[r²SCAN on HSE06 geometries] rutile TiO2, oxygen-site vacancy (VO), charge 0, spin 1, about C1 symmetry, nucleus: Ti with 6 O at 2.00 to 2.03 Å, with the most spin (remark: hardly checked against measurements for such a metal; the orbital term is left out, and may be large; in a test radical the isotropic part was over 25% off the all-electron value): anisotropic HFCC b(⁴⁷Ti) in A∥ = A_iso + 2b = 4.05 MHz